Computed values

GGA-PBE run on SrPbTi2O6 (I4mm), Ga substituting for Pb (Ga_Pb), substituted fraction x = 1/4 finished: theoretical widest gap near the Fermi level = 1.178 eV, theoretical gap between filled and empty levels = 0.472 eV [experiment: Pb0.5Sr0.5TiO3 (alloy): optical gap 3.55 eV (film)]
LAK run on GeO2 (Pa-3) finished: theoretical widest gap near the Fermi level = 1.651 eV, theoretical gap between filled and empty levels = 1.651 eV [experiment: GeO2 (rutile, P42/mnm): optical gap 5.35 eV (direct-allowed transition)]
GGA-PBE run on GaAl5N6 (Cm), Ge substituting for Al (site 2 of 5), 1 in 10 finished: theoretical widest gap near the Fermi level = 2.813 eV, theoretical gap between filled and empty levels = 0.000 eV
PBE0 run on cotunnite (PbCl2), neutral Pb monovacancy (V_Pb), 24 atoms/cell finished: theoretical widest gap near the Fermi level = 4.115 eV, theoretical gap between filled and empty levels = 4.115 eV [experiment: undoped PbCl2 (orthorhombic, Pnma): band gap 4.88 eV (298 K)]
PBE+D3 run on LiNaAg2O2 (C2/c) finished: theoretical widest gap near the Fermi level = 1.069 eV, theoretical gap between filled and empty levels = 1.069 eV
HSE run on Mo2SSeTe2 (P3m1) finished: theoretical widest gap near the Fermi level = 0.841 eV, theoretical gap between filled and empty levels = 0.841 eV
HSE03 run on GeSiO4 (Cc) finished: theoretical widest gap near the Fermi level = 5.784 eV, theoretical gap between filled and empty levels = 5.784 eV
HSE run on InGa2Al3N6 (P3m1) finished: theoretical widest gap near the Fermi level = 2.175 eV, theoretical gap between filled and empty levels = 2.175 eV
HSE run on SiSe2 (Ibam) finished: theoretical widest gap near the Fermi level = 2.415 eV, theoretical gap between filled and empty levels = 2.415 eV [experiment: SiSe2 (phase not stated): band gap 2.4 eV]
HSE run on Ge3SiO8 (C2), neutral Ge vacancy (site 2 of 2), 24-atom cell (remark: doubtful) finished: theoretical widest gap near the Fermi level = 2.574 eV
HSE run on MgMnO2 (C2/m), Fe substituting for Mn (Fe_Mn), substituted fraction x = 1/8 finished: theoretical widest gap near the Fermi level = 3.311 eV, theoretical gap between filled and empty levels = 3.311 eV, net spin moment of the cell = 1 μB, largest spin moment on one atom = 4.533 μB
r²SCAN run on cubic Y2O3 (Ia-3), La substituting for Y (La_Y) (site 2 of 2), substituted fraction x = 1/16 finished: theoretical widest gap near the Fermi level = 4.603 eV, theoretical gap between filled and empty levels = 4.603 eV [experiment: undoped Y2O3 (Ia-3): band gap 5.6 eV (approximate)]
HSE06@PBE run on Zr3SiO8 (P-43m) finished: theoretical widest gap near the Fermi level = 5.912 eV, theoretical gap between filled and empty levels = 5.912 eV
GGA-PBEsol run on SnSi3O8 (Immm), Ge substituting for Si (Ge_Si) (6-fold site), substituted fraction x = 1/12 finished: theoretical widest gap near the Fermi level = 2.919 eV, theoretical gap between filled and empty levels = 2.919 eV
SCAN run on CuAu-ordered InAlAs2 (P-4m2) finished: theoretical widest gap near the Fermi level = 1.059 eV, theoretical gap between filled and empty levels = 1.059 eV
rSCAN run on rock salt LiH finished: theoretical widest gap near the Fermi level = 3.561 eV, theoretical gap between filled and empty levels = 3.561 eV
r²SCAN run on AgCd2AlTe4 (Amm2), Fe substituting for Cd (Fe_Cd) (site 2 of 2), Fe doping level: 25% finished: theoretical widest gap near the Fermi level = 0.356 eV, theoretical gap between filled and empty levels = 0.356 eV
HSE run on MgZnO2 (P3m1), neutral antisite Mg on the Zn sublattice (Mg_Zn), 36 atoms/cell finished: theoretical widest gap near the Fermi level = 3.688 eV, theoretical gap between filled and empty levels = 3.688 eV [experiment: Mg0.5Zn0.5O (alloy): band gap 4.5 eV (film, metastable solid solution)]
PBEsol0 run on TiSnS4 (P-3m1), Sb substituting for Ti (Sb_Ti), substituted fraction x = 1/4 finished: theoretical widest gap near the Fermi level = 0.264 eV, theoretical gap between filled and empty levels = 0.000 eV
GGA-PBE run on NaLiNb2O6 (R3), Hg substituting for Na, 1 in 4 finished: theoretical widest gap near the Fermi level = 2.445 eV, theoretical gap between filled and empty levels = 0.257 eV
GGA-PBE run on SnO, neutral Sn vacancy in a sheet, 36-atom cell finished: theoretical widest gap near the Fermi level = 2.819 eV, theoretical gap between filled and empty levels = 0.000 eV
HSE06@PBE run on GaAl4P5 (Cm) finished: theoretical widest gap near the Fermi level = 2.264 eV, theoretical gap between filled and empty levels = 2.264 eV
r²SCAN run on SnSi5C6 (P3m1), N substituting for C (N_C) (site 6 of 6), N doping level: 16.7% finished: theoretical widest gap near the Fermi level = 0.776 eV, theoretical gap between filled and empty levels = 0.000 eV
HSE06@PBE run on Si2CO6 (C2) finished: theoretical widest gap near the Fermi level = 8.130 eV, theoretical gap between filled and empty levels = 8.130 eV
r²SCAN run on Be5ZnO6 (Cm) finished: theoretical widest gap near the Fermi level = 5.117 eV, theoretical gap between filled and empty levels = 5.117 eV
HSE06@PBE run on KAuF4 (I4/mcm), neutral F monovacancy (V_F), 24 atoms/cell (remark: doubtful) finished: theoretical widest gap near the Fermi level = 2.546 eV
HSE run on Ba2MnO3 (C2/c), neutral O self-interstitial (O_i), 24 atoms/cell (remark: not the ground state) finished: theoretical widest gap near the Fermi level = 2.067 eV, theoretical gap between filled and empty levels = 2.067 eV, net spin moment of the cell = 18 μB, largest spin moment on one atom = 3.904 μB
r²SCAN+D3(BJ)-ATM run on Zn2SeS (P3m1) finished: theoretical widest gap near the Fermi level = 2.057 eV, theoretical gap between filled and empty levels = 2.057 eV
WC run on Ga2Al3P4As (Cm), neutral antisite P on the Al sublattice (P_Al) (site 2 of 3), 30 atoms/cell finished: theoretical widest gap near the Fermi level = 0.799 eV, theoretical gap between filled and empty levels = 0.171 eV
r²SCAN+rVV10 run on Cu2GaAlSe4 (I-4) finished: theoretical widest gap near the Fermi level = 1.015 eV, theoretical gap between filled and empty levels = 1.015 eV [experiment: CuAl0.5Ga0.5Se2 (alloy): band gap 2.21 eV (single crystal, 10 K, from A exciton series, wavelength-modulated reflectivity)]
GGA-PBE run on Mg3MnO4 (C2/m), neutral antisite Mg on the Mn sublattice (Mg_Mn), 32 atoms/cell finished: theoretical widest gap near the Fermi level = 1.557 eV, theoretical gap between filled and empty levels = 1.557 eV
HSE run on HfNCl, sheet finished: theoretical widest gap near the Fermi level = 3.417 eV, theoretical gap between filled and empty levels = 3.417 eV